Relaxed structures from a DFT study of these cases:
- a layer of atomic N on the Sc-terminated ScSi(010) surface; axes c < a < b, 5.2 N atoms/nm²
- subsurface interstitial N under the Sc-terminated ScSi(010) surface; axes c < a < b
- inward diffusion of N at the Sc-terminated ScSi(010) surface; axes c < a < b
- outward diffusion of N at the Sc-terminated ScSi(010) surface; axes c < a < b
- the transition state for diffusion of N into the Sc-terminated ScSi(010) surface; axes c < a < b

They can include metastable forms, forms that only their symmetry keeps from distorting, and reference structures, such as a clean host or a free molecule. Many lattices were held, and may come from another functional. Learned potentials proposed many of the starting structures, and made any amorphous part.

A slab (3 N, 24 Sc and 24 Si atoms), relaxed in rev-vdW-DF2 with the first 16 atoms held:
51
Lattice="7.9506 0 0 -3.9753 7.3165 0 0 0 26.1" pbc="T T F"
Sc 1.988 2.744 5.5
Sc 5.963 2.744 5.5
Sc -1.988 6.402 5.5
Sc 1.988 6.402 5.5
Si 0 0.915 6.062
Si 3.975 0.915 6.062
Si 0 4.573 6.062
Si 3.975 4.573 6.062
Si 0 2.744 7.682
Si 3.975 2.744 7.682
Si 0 6.402 7.682
Si 3.975 6.402 7.682
Sc 1.988 0.915 8.244
Sc 5.963 0.915 8.244
Sc -1.988 4.573 8.244
Sc 1.988 4.573 8.244
Sc -0.001 6.399 10.398
Sc -0.001 2.724 10.455
Sc 3.974 2.764 10.455
Sc 3.974 6.401 10.45
Si 1.998 0.934 10.993
Si 5.95 0.933 10.99
Si -1.976 4.551 10.993
Si 1.974 4.551 10.993
Si -1.914 6.4 12.522
Si 1.911 6.401 12.522
Si 1.989 2.743 12.648
Si 5.959 2.743 12.647
Sc 3.974 0.912 13.169
Sc -0.002 4.562 13.203
Sc -0.001 0.783 13.289
Sc 3.972 4.715 13.282
N 3.975 6.462 14.899
Sc -1.91 6.395 15.319
Sc 1.907 6.407 15.321
Sc 2.001 2.798 15.43
Sc 5.962 2.763 15.418
Si 3.958 0.95 15.895
Si 0.01 4.536 15.963
Si 3.97 4.734 16.036
Si 0.032 0.773 16.08
Si -0.014 6.417 17.458
Si 3.981 2.636 17.568
Si 0.122 2.92 17.745
Sc 1.979 0.936 18.089
Sc 6.015 0.896 18.129
Sc -2.093 4.594 18.135
Sc 2.397 4.918 18.502
N 4.334 4.871 19.38
N 2.511 6.805 19.439
Si 4.207 6.587 19.549

A slab (3 N, 24 Sc and 24 Si atoms), relaxed in rev-vdW-DF2 with the first 16 atoms held:
51
Lattice="7.9506 0 0 -3.9753 7.3165 0 0 0 26.1" pbc="T T F"
Sc 1.988 2.744 5.5
Sc 5.963 2.744 5.5
Sc -1.988 6.402 5.5
Sc 1.988 6.402 5.5
Si 0 0.915 6.062
Si 3.975 0.915 6.062
Si 0 4.573 6.062
Si 3.975 4.573 6.062
Si 0 2.744 7.682
Si 3.975 2.744 7.682
Si 0 6.402 7.682
Si 3.975 6.402 7.682
Sc 1.988 0.915 8.244
Sc 5.963 0.915 8.244
Sc -1.988 4.573 8.244
Sc 1.988 4.573 8.244
Sc -0.002 2.739 10.434
Sc 3.975 2.745 10.436
Sc -0.003 6.4 10.431
Sc 3.975 6.401 10.434
Si 1.989 0.913 11.002
Si 5.959 0.919 10.994
Si -1.987 4.573 10.999
Si 1.985 4.566 10.996
Si 1.985 2.742 12.625
Si 5.958 2.744 12.615
Si -1.989 6.4 12.615
Si 1.983 6.402 12.587
Sc -0.004 0.92 13.174
Sc 3.973 0.923 13.182
Sc 0 4.561 13.18
Sc 3.966 4.569 13.18
Sc -1.935 6.376 15.346
Sc 1.945 6.406 15.328
Sc 2.008 2.728 15.419
Sc 5.961 2.764 15.384
Si -0.02 0.835 15.935
Si 0.034 4.489 15.944
Si 3.99 4.677 15.922
Si 3.969 0.951 15.97
N 3.654 6.47 16.698
Si 0.112 6.356 17.492
Si 0.089 2.65 17.604
Si 3.912 2.84 17.624
Sc 1.996 0.632 18.14
Sc 5.9 0.993 18.195
Sc -1.87 4.625 18.207
Sc 3.077 5.537 18.528
N -2.917 6.074 19.197
N 2.57 7.133 19.705
Si 0.252 0.029 20.148

A slab (3 N, 24 Sc and 24 Si atoms), relaxed in rev-vdW-DF2 with the first 16 atoms held:
51
Lattice="7.9506 0 0 -3.9753 7.3165 0 0 0 26.1" pbc="T T F"
Sc 1.988 2.744 5.5
Sc 5.963 2.744 5.5
Sc -1.988 6.402 5.5
Sc 1.988 6.402 5.5
Si 0 0.915 6.062
Si 3.975 0.915 6.062
Si 0 4.573 6.062
Si 3.975 4.573 6.062
Si 0 2.744 7.682
Si 3.975 2.744 7.682
Si 0 6.402 7.682
Si 3.975 6.402 7.682
Sc 1.988 0.915 8.244
Sc 5.963 0.915 8.244
Sc -1.988 4.573 8.244
Sc 1.988 4.573 8.244
Sc 0.005 2.744 10.43
Sc 3.971 2.735 10.43
Sc -0.004 6.41 10.433
Sc 3.981 6.405 10.43
Si 1.996 0.914 11.005
Si 5.949 0.915 11.004
Si -1.979 4.538 10.979
Si 1.993 4.609 10.976
Si 1.981 2.827 12.538
Si 5.936 2.734 12.633
Si -1.992 6.321 12.551
Si 1.96 6.41 12.64
Sc 0.011 0.92 13.122
Sc 0.002 4.595 13.21
Sc 3.98 4.551 13.176
Sc 3.864 0.91 13.305
N 1.605 0.922 14.449
Sc 2.116 2.739 15.415
Sc 6.108 2.713 15.441
Sc -1.873 6.427 15.452
Sc 2.148 6.411 15.46
Si 0.191 0.95 15.745
Si 4.124 4.57 15.865
Si 0.138 4.58 15.965
Si 4.196 0.854 16.095
Si 4.106 2.711 17.525
Si 4.092 6.587 17.616
Si 0.13 2.626 17.718
Si 0.122 6.321 17.704
Sc 2.168 0.938 18.199
Sc -2.05 4.608 18.191
Sc 2.307 4.607 18.172
Sc 6.02 0.934 18.276
N 0.119 0.88 18.598
N 4.107 5.314 18.884
